crystal; symmetry; method; remark; result
Bi₂Ge₂O₇; Fd3̄m; SCAN; -; magnetic moment per atom 0.00 μB/atom
HfZr3C2; R3m; r²SCAN; -; E_f -0.72 eV per atom
CrAuAl2; Pm; r²SCAN; -; E_f -0.23 eV per atom
(211)-oriented Co₈Si surface; I4/mmm; r²SCAN; -; γ_surf 2.42 J/m^2
In2Sn2S5; Cmc21; r2SCAN+rVV10; -; volume per atom 23.3 Å^3/atom
LuFeBC; Pmc21; r²SCAN; -; "ρ_calc 8.61 g/cm^3; cohesive energy 6.02 eV per atom; electronic density of states at the Fermi level N(E_F) 0.178 per eV per atom"
Hf₂PdO₅; P1̄; r²SCAN; -; E_f -2.94 eV per atom
Al₃FeN₄; P3m1; r²SCAN; -; magnetic moment per atom 0.00 μB/atom
TaRh3Ge3; Pnma; r²SCAN; -; "ρ_calc 10.92 g/cm^3; ΔE vs. competing phases 150 meV per atom; cohesive energy 5.56 eV per atom; electronic density of states at the Fermi level N(E_F) 0.67 per eV per atom"
ZnFeBaAs₂; P4/nmm; revTPSS; -; E_f -0.63 eV per atom
Cs3MnCl5; I4/mcm; r2SCAN+U+rVV10; the magnetic order is undecided; "largest atomic magnetic moment 4.30 Bohr magnetons; J_s 0.00 T; energy of the lowest non-ferromagnetic order relative to the ferromagnetic state 0.0 meV per magnetic atom"
(001)-oriented Zr₃B₂P₈O₂₄F₁₀ surface; P1̄; r2SCAN+rVV10; -; γ_surf 0.21 J/m^2